First-principles data

Q: What does transition-state theory on r2SCAN+rVV10 give for the reaction Ti-O + H2S → Ti-SH + H-O of one molecule with one Ti-O bond in amorphous TiO2 network (one site selected for a low-lying transition state and product, d(Ti–O) = 2.08 Å, ∠Ti–O–Ti = 143°, attacked Ti with 5 O neighbors, leaving O with 2 Ti) (remark: not checked against measurements; a learned potential made the glass; other bonds change too; may be several orders of magnitude too high; the search is unsure in glasses with a metal; the attacked bond doesn't fully break; includes a lasting rearrangement of the glass; no tunnelling or back reaction)?
A: The log₁₀ of the pseudo-first-order rate constant per bond in s⁻¹, in equilibrium with gas at 1 bar and 25 °C is -8.1.

Q: What does r2SCAN ΔSCF on r2SCAN+rVV10 geometries give for a surface Cu atom (bonded to 2 O; 0.7 Å below the adsorbate-free surface's top heavy atom) beside reacted SiHMe3 (split into C3H9Si (on O) and OH (with O from the slab, with no bond to the surface)) on pristine Cu2O (111) facet (areal coverage of 0.81 per square nanometer) (remark: its lab check passed, but had no case like this; another termination may be more stable; the surface is metastable, as it has a lower form; includes a rearrangement of the slab; its calibration, in a metal, may not carry over; other products may be lower; less sure for a transition metal in a compound)?
A: The Cu 2p3/2 binding energy (referenced to the vacuum level of the adsorbate-free surface, calibrated to one measured line) is 937.73 eV.

Q: What does r2SCAN give for phosphorus trapped by the nitrogen vacancy in hexagonal tantalum nitride (space group #189) (phosphorus with 5 Ta and 2 N in its coordination shell) (remark: rough, from a coarse k-mesh)?
A: The trace of the relaxation volume tensor is 11.6 Å3.

Task: estimate the HSE06 on r2SCAN+rVV10 geometries result for wurtzite GaN with Li on 8.33% of the cation sites and Ta on 8.33% of the cation sites (stress-free, one quasi-random Ga40Li4Ta4N48 cell, lowest unconstrained path found for polarization reversal in 48 formula units) (remark: not checked against measurements).
Answer: energy barrier for polarization reversal 75.3 meV per formula unit

Q: What does PBEsol ΔSCF on HSE06 geometries give for a Si atom (bonded to 4 O at 1.60 to 1.63 Å; 3.7 Å from the defect's centre; 1.7 Å into the amorphous SiO2 from the interface) at interstitial H (charge 0; spin moment 1 μB; 2.0 Å into the amorphous SiO2 from the interface) in a stack of SiO2/Si(111) interface (remark: atoms' shifts narrowly missed their lab check; one small model of the interface; the mean of any spin-split line; a bond of the stack has broken; the frozen core made Si's shifts 12% too large in test molecules; includes this model's interface dipole)?
A: The Si 2p core-level shift relative to the mean binding energy inside defect-free Si is 3.06 eV.

Q: What does r2SCAN ΔSCF give for an O atom (of a hydroxyl; neighbours In at 2.23 Å (which has 4 O), In at 2.28 Å (6 O), In at 2.40 Å (6 O); H at 0.978 Å; 0.98 Å from the defect) at an O vacancy holding two H (charge +2; as one H on metal and a hydroxyl; the missing O was bonded to 2 In and 1 Ga; nearest metals Ga at 1.8 Å, In at 2.1 Å, In at 2.5 Å, Ga at 2.9 Å and Zn at 3.1 Å) in amorphous In-Ga-Zn oxide (In:Ga:Zn = 2:3:1) (remark: a learned potential made the glass; without the cell's charged background, about 0.2 eV higher per unit of positive charge)?
A: The O 1s chemical shift in binding energy, referenced to the average of all O sites in the defect-free film is 1.41 eV.

Task: estimate the r2SCAN result for Zn-site-doped ZnTe (F-43m) with 2.8×10²⁰ Al atoms per cm³ (1.56% of that sublattice) (neutral dopants in a periodic supercell, lattice constants fixed at the undoped r2SCAN+rVV10 values, without SOC) (remark: not checked against measurements; the sampled k-points may miss some valleys).
Answer: EF − EC 0.485 eV

Task: estimate the LAK on r2SCAN geometries result for an In atom (bonded to 4 O and 1 H; to 5 O without the defect; 2.27 Å from the defect) at an O vacancy holding one H (charge +1; as H on metal; the missing O was bonded to 2 In and 2 Zn; nearest metals Zn at 1.9 Å, In at 2.2 Å, In at 2.3 Å, Zn at 2.7 Å and In at 3.8 Å) in amorphous In-Zn oxide (In:Zn = 5:1) (remark: such values missed their lab check, which had only other elements; a learned potential made the glass).
Answer: C_Q (e²qQ/h) of ¹¹⁵In 147 MHz

Task: estimate the DD-PBE0 on HSE06 geometries result for the v_O-Sr_Hf associate in m-hafnia (charge -1, spin 1/2, on the O site with 3 Hf at a mean 2.08 Å, about C1 symmetry, nucleus: O with 4 Hf at 2.17 to 2.28 Å, 2.18 Å from the atom with the most spin).
Answer: isotropic ¹⁷O HFCC -23.1 MHz, A_dip(¹⁷O) (A∥ = A_iso + 2A_dip) -5.78 MHz, CQ(¹⁷O) 0.65 MHz and atomic spin population (Voronoi partitioning) 0.090 electrons

Task: estimate the PBEsol ΔSCF on r2SCAN+rVV10 geometries result for an O atom (bonded to C and Ti) of intact adsorbed Ti(OMe)4 on bare Rh(111) slab (areal coverage of 1.01 per square nanometer) (remark: its lab check passed, but had no case like this).
Answer: EB(O 1s) (EF = 0, calibrated to one experimental line) 530.83 eV

Task: estimate the DD-RSH-CAM result for the Ag_Ga defect in cubic AlGa7As8 (space group #216) (ordered-alloy host, Wyckoff position 24g, coordinated by 4 As atoms (mean bond length 2.46 Å)) (remark: spin-orbit coupling matters here, and is left out; may be too deep; less sure for a partly filled d or f shell).
Answer: (0/-1) thermodynamic transition level above the valence band edge 0.40 eV, (0/-1) thermodynamic transition level below the conduction band edge 1.31 eV, (-1/-2) thermodynamic transition level above the valence band edge 0.82 eV and (-1/-2) thermodynamic transition level below the conduction band edge 0.89 eV

Task: estimate the r2SCAN+rVV10 result for the etch step (*O)3Si(OH) + HCl(g) → (*O)2SiCl(OH) + *OH (HCl breaking the Si-O back bond) on a-SiO2 (1.4 free OH nm⁻²) (at the silicon atom originally bound to oxygen at 1.62, 1.63, 1.65 and 1.66 Å, with the 1.66 Å bond being cleaved, 1.45 nm² slab model) (remark: one patch of a glass that a learned potential made; one site of one small amorphous model; the surface is metastable, as it has a lower form).
Answer: change in zero-point energy from the adsorbed reactant to the transition state 0.01 eV, ΔZPE (separated reactants → TS) 0.07 eV, ZPE(adsorbed reactant state) − ZPE(separated reactants) 0.06 eV and ZPE correction to ΔE_rxn (product relative to separated reactants) 0.15 eV

Q: What does harmonic transition-state theory on optB88-vdW//rev-vdW-DF2 give for the reaction RuCp2* → Ru(cyclo[CCHCHCHCH])(Cp)* + H* on Al-terminated RuAl(100) precovered with 6.2 CH3 per nm² (surface cell area 1.61 nm²) (remark: the same calculation in rev-vdW-DF2 missed its lab check on clean surfaces' barriers; may be too fast, as any rise to the separated fragments isn't counted)?
A: The 200 °C forward rate constant, log10(k/s⁻¹) is -2.3, the 300 °C forward rate constant, log10(k/s⁻¹) is 0.4, the 400 °C forward rate constant, log10(k/s⁻¹) is 2.2 and the log10(sr) at 300 °C, with sr the reactive sticking coefficient without blocking by the layer is -9.7.

Task: estimate the ωB97X-D3(BJ) result for the transition state of the gas-phase ligand exchange Ti(N(CH3)2)2Cl2 + SiH3N(CH3)2 → Ti(N(CH3)2)3Cl + SiH3Cl (reaction path with spin multiplicity 1).
Answer: Si···Cl separation in the nascent bond 2.29 Å and forming-bond Si-Cl Mayer BO 0.68

Task: estimate the r2SCAN result for Fd-3m diamond containing 2.8×10²¹ cm⁻³ of substitutional In (1.56% of all C sites) (periodic neutral impurities, r2SCAN lattice of the undoped host, spin-orbit coupling neglected) (remark: not checked against measurements).
Answer: total moment μ_tot per dopant 0.98 μ_B, on-site magnetic moment of indium 0.17 μ_B and magnetic moment on the ligands of In 0.36 μ_B

Q: What does rev-vdW-DF2 give for the band of the Ga-O stretch of OH bonded to Ga (the higher in wavenumber of 2 such; one mode per cell) at the reacting site before the step O-H* + SiMe3(NMe2) → O-SiMe3* + HNMe2 on amorphous InGaZnO4 surface model (OH coverage = 6.9 nm⁻²) (cell area 1.2 nm²) (remark: such values missed their lab check in r2SCAN+rVV10; one small patch, and a learned potential made the glass)?
A: The harmonic frequency ω is 641 cm⁻¹.

Task: estimate the r2SCAN+rVV10 result for ZrO2 in the polar orthorhombic phase (space group Pca2_1, No. 29) with uncompensated V_O on 1.56% of O sites (constrained to polar-phase (001) (ε_biaxial = +2%), own most stable orientation, Zr32O63 per cell).
Answer: average QTAIM atomic charge of Zr 2.65 e and average QTAIM atomic charge of O -1.35 e

Task: estimate the r2SCAN result for an O atom (bonded to 2 In and 1 Zn; 3.80 Å from the defect) at an O vacancy (charge 0; the missing O was bonded to 3 In and 1 Zn; nearest metals In at 1.8 Å, In at 2.1 Å, Zn at 2.4 Å, In at 2.4 Å and Ga at 2.9 Å) in amorphous In-Ga-Zn oxide (In:Ga:Zn = 3:1:1) (remark: not checked against measurements; a learned potential made the glass; with the core hole its sign may differ).
Answer: initial-state ΔBE(O 1s) vs. the O mean in the defect-free film 0.11 eV and initial-state chemical shift of the O 1s XPS binding energy from the same atom's defect-free value 0.06 eV

Task: estimate the r2SCAN result for a Ga atom (bonded to 4 O; 3.65 Å from the defect) at interstitial H (charge +1; as a hydroxyl; nearest metals Zn at 2.3 Å, Zn at 2.4 Å, Zn at 2.4 Å, Zn at 2.6 Å and Ga at 3.6 Å) in amorphous Ga-Zn mixed oxide with a molar Ga-to-Zn ratio of 1:1 (remark: not checked against measurements; a learned potential made the glass; without the cell's charged background, about 0.2 eV higher per unit of positive charge; with the core hole its sign may differ).
Answer: initial-state ΔBE(Ga 1s) vs. the Ga mean in the defect-free film -0.03 eV and initial-state chemical shift of the Ga 1s XPS binding energy from the same atom's defect-free value -0.06 eV

Task: estimate the r2SCAN result for an O atom (bonded to 1 Ga and 2 Zn at 1.81 to 2.10 Å) in amorphous Ga-Zn mixed oxide with a molar Ga-to-Zn ratio of 1:2 (defect-free, melt-quenched sample 4) (remark: such values missed their lab check; a learned potential made the glass).
Answer: C_Q(¹⁷O) -2.67 MHz and electric field gradient asymmetry parameter 0.82

Q: What does RPBE give for an undercoordinated Si atom (two bonds to O, one to Si, one dangling) near the boundary between SiO2 and the (110) surface of Si0.75Ge0.25 strained to a Si substrate (1.4 Å into the amorphous SiO2 from interface 1, total charge 0, reaction: Si-Cl + H2O → Si-OH + HCl) (remark: one path at one site in one model; not checked against measurements)?
A: The energy difference between final and initial states, E_f − Ei is -0.09 eV.

Q: What does LAK on r2SCAN geometries give for an O atom (bonded to 2 Ga and 2 Zn; 2.95 Å from the defect) at an O vacancy (charge 0; the missing O was bonded to 3 Ga; nearest metals Ga at 1.4 Å, Ga at 1.6 Å, Ga at 2.0 Å, Ga at 2.8 Å and Zn at 3.1 Å) in amorphous Ga-Zn mixed oxide with a molar Ga-to-Zn ratio of 5:1 (remark: such values missed their lab check; a learned potential made the glass; the sign means little, as η is near 1)?
A: The C_Q(¹⁷O) is 2.76 MHz.

Task: estimate the harmonic transition-state theory on r2SCAN+rVV10//rev-vdW-DF2 result for the reaction Si2H6* → SiH3SiH2* + H* on Si-terminated NbSi2(10-12) precovered with 5.2 I per nm² (1.53 nm² cell) (remark: the same calculation in rev-vdW-DF2 missed its lab check on clean surfaces' barriers; the surface itself rearranges; an adsorbed state may be short-lived; the layer rearranges into a higher form than its reference, and a lower one may exist; no saddle, as the path falls straight to the products).
Answer: 200 °C forward rate constant, log10(k/s⁻¹) 11.6, 300 °C forward rate constant, log10(k/s⁻¹) 11.4 and 400 °C forward rate constant, log10(k/s⁻¹) 11.3

Q: What does harmonic transition-state theory on rev-vdW-DF2 give for the reaction Hf(cyclo[CCHCHCHCH])CpCl* → Hf(cyclo[CCHCHCHCH])(Cp)* + Cl* on Hf/N-terminated HfN(100) (remark: this method missed its lab check on barriers)?
A: The 200 °C forward rate constant, log10(k/s⁻¹) is 1.2, the 300 °C forward rate constant, log10(k/s⁻¹) is 3.1, the 400 °C forward rate constant, log10(k/s⁻¹) is 4.5 and the base-10 logarithm of the per-site reverse rate constant in s⁻¹ at 300 °C and unit coverages is 5.7.

Task: estimate the r2SCAN result for an O atom (bonded to 2 In and 1 Ga; 3.89 Å from the defect) at interstitial H (charge -1; as H on metal; nearest metals Ga at 1.8 Å, In at 2.0 Å, In at 2.7 Å, Ga at 3.2 Å and In at 3.4 Å) in amorphous In-Ga mixed oxide with a molar In-to-Ga ratio of 1:2 (remark: such values missed their lab check; a learned potential made the glass; usually not the lowest form at this charge).
Answer: C_Q(¹⁷O) 6.06 MHz and electric field gradient asymmetry parameter 0.20

Task: estimate the PBEsol result for (Na, Nb) co-substituted perovskite SrTiO3 (1 Na on Sr sites and 1 Nb on Ti sites per 8 formula units) (monoclinic Cm, one special quasirandom structure, stress-free, pseudocubic axes a ≤ b ≤ c) (remark: the same calculation in PBEsol on the r2SCAN+rVV10 structure missed its lab check).
Answer: optical relative permittivity parallel to a 5.95, electronic dielectric constant ε∞ along b 6.00 and high-frequency relative permittivity parallel to the c axis 6.00

Q: What does HSE06 ΔSCF on r2SCAN+rVV10 geometries give for a C atom (in a molecule with no bond to the surface; bonded to 3 H and C; one of 2 alike) of intact adsorbed iPrOH on hydroxylated α-Al2O3(0001) slab carrying 15.3 bridging OH groups per square nanometer of surface (areal coverage of 0.73 per square nanometer) (remark: not checked against measurements)?
A: The core-level C 1s binding-energy shift relative to C bonded to 3 H and C in gaseous iPrOH, a mean over 2 such atoms is -1.03 eV.

Task: estimate the DD-PBE0 result for the F_O defect in a-In-Ga-Zn-O with a cation ratio of In:Ga:Zn = 1:1:2 (remark: a learned potential made the glass; not checked against measurements).
Answer: standard deviation over sites of the Fermi level, counted upwards from the conduction band minimum, at which the ion takes two electrons and parts into a neutral O vacancy and a distant ion (charge +1) 0.22 eV

Task: estimate the DD-RSH-CAM result for the Au_Zr defect in rhombohedral PZT 50/50 (space group #160) (remark: spin-orbit coupling matters here, and is left out; less sure for a partly filled d or f shell; a charge may not be stable).
Answer: (-1/-2) thermodynamic transition level above the valence band edge 1.17 eV, (-1/-2) thermodynamic transition level below the conduction band edge 3.24 eV, (-2/-3) thermodynamic transition level above the valence band edge 1.37 eV and (-2/-3) thermodynamic transition level below the conduction band edge 3.04 eV

Q: What does HSE06 give for oxygen vacancy (V_O) in the vicinity of the Al2O3/GaN(0001) interface (4.8 Å into the amorphous Al2O3 from interface 1, the Ga face, (0001), of GaN against Al2O3, total charge +2, reaction: H in the O vacancy + H on a nearby anion → the vacancy + H2) (remark: one path at one site in one model; not checked against measurements)?
A: The activation energy of the forward reaction is 1.19 eV, the reverse reaction barrier is 0.30 eV and the energy difference between final and initial states, E_f − Ei is 0.88 eV.

Q: What does r2SCAN give for interstitial O paired with Si substituting for Ru in hexagonal ruthenium (space group #194) (supercell with 96 lattice sites) (remark: not checked against measurements)?
A: The binding energy (most stable structure identified, positive for attraction and negative for repulsion) is 1.323 eV.

Q: What does RPBE//rev-vdW-DF2 give for F loss from SiClF2* to give SiClF* and F* on the Si-terminated (210) facet of HfSi (axis convention b < c < a) (remark: not checked against measurements)?
A: The reaction energy with each species adsorbed separately is -0.13 eV.